DFT results

Q: What does r²SCAN give for Bi3 O10 P2 in P$\bar{1}$?
A: The B$_{0}$ is 70 GPa.

Q: What does r²SCAN give for Au3 In2 Sb2 in C2/m?
A: The shear modulus G is 20.3 GPa, the Young modulus is 56.0 GPa, the Poisson's ratio ν is 0.38, the calculated density is 10.5 g cm⁻³, the bulk modulus B is 74.4 GPa and the A$_{U}$ is 1.4.

Q: What does r²SCAN+U+rVV10 give for Br6 Ca1 Rb1 V1 in P312?
A: The d$_{NN}$(V–Br) is 2.56 Å, the d$_{NN}$(Ca–Br) is 2.87 Å and the d$_{NN}$(Rb–Br) is 3.36 Å.

Task: estimate the r²SCAN+rVV10 result for Cs2CaMgAs2 in Ibam.
Answer: distance to the convex hull 11 meV atom⁻¹, atomisation energy per atom 2.91 eV/atom and calculated density 4.01 g cm⁻³

Task: estimate the r²SCAN+U shifted to the HSE06 gap result for Ba2 Ce1 Co2 O6 in C2/m.
Answer: energy at which direct absorption first reaches 1 per micrometre 2.91 eV, computed absorption onset energy minus bandgap 0.14 eV, energy at which direct absorption first reaches 10 per micrometre 3.15 eV, direct-transition absorption coefficient α(589 nm) 0.00 per μm and theoretical maximum power conversion efficiency of a 0.5 μm thick solar cell from direct absorption 5.2 %

Task: estimate the r²SCAN result for Sc1 Se2 Y1 in R3m.
Answer: formation enthalpy -1.86 eV/atom

Q: What does r²SCAN give for F3 Mg1 Na1 in Cmcm?
A: The Pugh's ratio B/G is 1.85, the longitudinal wave velocity is 6.23 km s⁻¹, the transverse sound velocity is 3.49 km s⁻¹, the average sound speed v$_{avg}$ is 3.89 km s⁻¹, the Debye temperature is 522 K and the minimum lattice thermal conductivity κ$_{min}$ is 1.5 W/m·K.

Task: estimate the r²SCAN+rVV10 result for C7H13ClOPdS in P-1.
Answer: m$_{h}$* (3° from a) 4.8 mₑ and m$_{h}$* (3° from c) 30 mₑ

Task: estimate the r²SCAN result for CrPuO4(OH)2 in P-1.
Answer: m(Cr) 2.16 μB and m(Pu) 1.53 μB

Task: estimate the HSE result for cubic Cu$_{3}$B$_{7}$O$_{13}$Cl boracite.
Answer: computed smallest valence-to-conduction band separation at the same k-point 3.57 eV

Task: estimate the r²SCAN+rVV10 result for Ge1 In4 Sb2 Te1 in I$\bar{4}$2m.
Answer: electron effective mass in the ab plane 0.019 mₑ and c-axis electron effective mass 0.022 mₑ

Task: estimate the r²SCAN result for YIn2F4 in I4/mmm.
Answer: Y 4d partial density of states at the Fermi level per eV per Y atom 0.002, In 5s partial density of states at the Fermi level per eV per In atom 0.074, In 5p partial density of states at the Fermi level per eV per In atom 0.30 and F 2p partial density of states at the Fermi level per eV per F atom 0.005

Task: estimate the r²SCAN+rVV10 result for C$_{10}$H$_{10}$OS in P$\bar{1}$.
Answer: zz component of the O electric-field-gradient tensor in its principal axis system 17.0 ×10²¹ V/m², EFG asymmetry (O) 0.70, magnitude of C$_{Q}$(O) 10.5 MHz, highest-frequency O NQR line 2.92 MHz, zz component of the S electric-field-gradient tensor in its principal axis system -28.4 ×10²¹ V/m² and EFG asymmetry (S) 0.56

Task: estimate the r²SCAN result for Cu1 Ge6 La2 in Amm2.
Answer: ε$_{2}$^inter(3 eV) 15 and ε$_{2}$^inter(5 eV) 8.9

Q: What does r²SCAN shifted to the HSE06 gap give for CdNpO4 in Cmmm?
A: The energy at which direct absorption first reaches 1 per micrometre is 4.12 eV, the computed absorption onset energy minus bandgap is 0.86 eV, the energy at which direct absorption first reaches 10 per micrometre is 4.25 eV, the direct-transition absorption coefficient α(589 nm) is 0.00 per μm and the theoretical maximum power conversion efficiency of a 0.5 μm thick solar cell from direct absorption is 0.3 %.

Task: estimate the r²SCAN+rVV10 result for Ag2 Ba1 Ga1 Se4 in I222.
Answer: zz component of the Ag electric-field-gradient tensor in its principal axis system -7.69 ×10²¹ V/m², EFG asymmetry (Ag) 0.97, zz component of the Ba electric-field-gradient tensor in its principal axis system -2.21 ×10²¹ V/m², EFG asymmetry (Ba) 0.20, magnitude of C$_{Q}$(Ba) 12.6 MHz and highest-frequency Ba NQR line 6.34 MHz

Q: What does r²SCAN give for Al1 Co1 Ru1 Si1 in Pmmm?
A: The ω$_{p}$ is 3.67 eV, the v$_{F}$,rms is 5.16 ×10⁵ m/s, the electrical resistivity times electron MFP is 22.4 ×10⁻¹⁶ Ω m², the smallest intraband plasma frequency is 3.05 eV, the ω$_{p}$,max is 4.24 eV and the product of resistivity and electron mean free path along the most favourable axis is 18.4 ×10⁻¹⁶ Ω m².

Task: estimate the r²SCAN result for Ag2 Ca1 Mg2 in I4/mmm.
Answer: ⟨q$_{Bader}$⟩(Ca) 1.42 e, ⟨q$_{Bader}$⟩(Mg) 1.34 e and ⟨q$_{Bader}$⟩(Ag) -2.05 e

Task: estimate the r²SCAN result for In6 Sc5 Ti1 in Immm.
Answer: elastic tensor component C$_{44}$ 63.3 GPa, elastic tensor component C$_{55}$ 36.6 GPa and elastic tensor component C$_{66}$ 62.9 GPa

Task: estimate the r²SCAN+rVV10 result for ordered BI$_{2}$Br in Pm.
Answer: computed smallest valence-to-conduction band separation at the same k-point 3.09 eV and computed band-gap energy (incl. SOC) 2.74 eV

Task: estimate the r²SCAN result for Cu2 Er2 In1 in P4/mbm (remark: metallic, and in good metals electrons carry most of the heat).
Answer: Pugh's ratio B/G 2.21, longitudinal wave velocity 3.73 km s⁻¹, transverse sound velocity 1.98 km s⁻¹, average sound speed v$_{avg}$ 2.22 km s⁻¹, Debye temperature 242 K and minimum lattice thermal conductivity κ$_{min}$ 0.58 W/m·K

Q: What does r²SCAN give for BaNiScS3 in Cmcm?
A: The d$_{NN}$(Ni–S) is 2.28 Å, the d$_{NN}$(Sc–S) is 2.57 Å and the d$_{NN}$(Ba–S) is 3.12 Å.

Q: What does r²SCAN + spin-orbit coupling give for Au1 O1 Te1 Y1 in P4/nmm?
A: The r2SCAN E$_{g}$ w/ SOC is 0.84 eV.

Task: estimate the r²SCAN result for MgRuF6 in P-31c.
Answer: d$_{NN}$(Ru–F) 1.93 Å and d$_{NN}$(Mg–F) 1.99 Å